Calculated properties

Compound; Symmetry; Case; Method; Remark; Magnetic moment [Bohr magnetons per atom]
Sc2MnPt9; P4/mmm; -; r2SCAN; -; 0.40
ZnVAlO4; Imma, #74; spins antiparallel between neighbouring (110) planes; PBEsol; -; 0.00
Cs3RbRhO4; Cm, #8; [010], [100] shear strain component = +5.4%; mBEEF; -; 0.33
BaMn2F6; P-31m; -; LDA+U; -; 1.11
Co2Rh3Pt2; C2/m, #12; -; r2SCAN+rVV10; -; 0.96
TiRhCoTl; F-43m; -; r2SCAN; -; 0.28
PbRhF6; R-3m, #166; using the BaRhF6 cell parameters; TM; -; 0.12
HfV; Pm-3m; spins up-up-down-down; WC; -; 0.00
Ti2FeAuCo2Al2; P-4m2, #115; +1.5% (001) biaxial strain; r2SCAN; -; 0.18
rhombohedral chromium(III) selenide; -; -2% (0001) biaxial strain; r2SCAN; -; 1.20
copper aluminate spinel; -; uniaxially strained by +0.5% along [111]; HSE06; -; 0.14
Y2PdMn3In4; P-4m2; -; HSE06; -; 1.28
Co2Cu3Pt3; Pm, #6; using the Co2Cu3Ni3 cell parameters; PBEsol; -; 0.44
MnCdS2; P-4m2; on the lattice of MnCoS2; LDA (VWN); -; 0.94
Co2Pt; Cmcm; spins parallel; HSE06; -; 1.51
RhCo4Ga5; P4/mmm, #123; uniaxial [001] strain of +1%, laterally clamped; r2SCAN; -; 0.19
GdSn3; P4/mmm, #123; uniaxial [110] strain of -1.5%, laterally clamped; PBEsol+U+SOC; -; 0.00
Cs2FeBrF6; I4/mmm; spins ferromagnetic; PBEsol; -; 0.50
B2 TiAu; -; -; AM05; doubtful; 0.00
Zr2TiCu3; P4/mmm, #123; -; PBEsol; -; 0.03
Gd3Cd7; Cmmm, #65; -; HSE06; -; 2.24
CsCl-type TiCo; -; -; HSE06; doubtful; 0.46
La2Mn3ZnSi4; P-4m2, #115; magnetic ordering: ferromagnetic; AM05; -; 0.66
BaVMnP2; I-4m2, #119; -2.25% (001) biaxial strain; r2SCAN; doubtful; 0.31